Calculated properties

When SrMg2PtGe [No. 107] is calculated with HSE06 hybrid DFT, the density of states within about 0.2 eV of the Fermi level is 0.324 states/eV per atom.

When Ta2Se3 [No. 11] (-2% biaxial strain in the (010) plane) is calculated with r2SCAN meta-GGA, the density of states within about 0.2 eV of the Fermi level is 0.380 states/eV per atom, the energy relative to the unstrained cell is 7.795 meV/atom and the mean in-plane stress, positive in tension is -3.261 GPa.

When Y5Te [No. 123] is calculated with LAK, the density of states within about 0.2 eV of the Fermi level is 1.465 states/eV per atom.

We ran r2SCAN meta-GGA on GaAl3 [No. 65] and found that its density of states within about 0.2 eV of the Fermi level is 0.362 states/eV per atom, its Drude plasma energy (mean over directions) is 11.98 eV and its resistivity times mean free path, ρλ (mean over directions) is 5.463 10⁻¹⁶ Ω m².